First-principles data

With HSEsol, we obtain for Fr2InCmCl6 (Fm-3m) a calculated band-gap energy of 3.66 eV. With HSE06 with spin-orbit coupling, we obtain for Ba2HgAs2 (Ibam, #72) a HSE06 direct–fundamental gap difference including SOC of 0.26 eV and a SOC-induced band gap narrowing (HSE06) of 0.09 eV. Calculations on ZrTiS6 (Pm) with r2SCAN+rVV10 yield a calculated band-gap energy of 0.87 eV. Calculations on GaTi2SbO8 (Immm, #71) with r2SCANh yield a volume per atom of 10.5 Å^3/atom.